Computed values

According to rev-vdW-DF2, WMoSe2Te2 [P3m1] (-1% biaxial strain in the (0001) plane) has a mean atomic volume of 22.6 Å3/atom. At the MACE-MPA-0 (machine-learned potential) level, HfCrN2 [P4/mmm] shows a lowest optical phonon frequency at Γ (imaginary shown as negative) of 116.4 1/cm. According to PBE, ordered Zr0.5Hf0.5N [P4/mmm] has an elastic constant C13 of 114.1 GPa, an elastic constant C33 of 566.0 GPa, an elastic constant C44 of 117.1 GPa, a Poisson's ratio (Voigt–Reuss–Hill average) of 0.255, an isotropic aggregate V_P of 6.684 km s⁻¹ and a transverse elastic wave velocity in the polycrystal of 3.834 km s⁻¹. At the PW91 level, Fe2OSe [R-3m] (remark: not the ground state) shows a near-Fermi-level density of states (DOS, window half-width ≈ 0.2 eV) of 0.851 states/eV per atom, a mean magnitude of the group velocity on the Fermi surface of 2.323 10⁵ m/s, a degree of spin polarisation around E_F of -39.86 % and a max. atomic spin moment m_s of 2.906 μB. At the PET-OMat-S (machine-learned potential) level, ordered Hf0.2Zr0.8N [R-3m] shows an incompressibility of 239 GPa. According to revPBE, Ag4NBr [P-43m] (remark: without LO-TO splitting) has a top zone-centre optical mode of 518 1/cm. At the PBE level, HfVO4 [Pmc2_1] shows a net magnetic moment μ of 0.16 μB/atom. At the PBEsol level, a sheet of W2MoS6 shows an E_vac − E_CBM of 3.96 eV.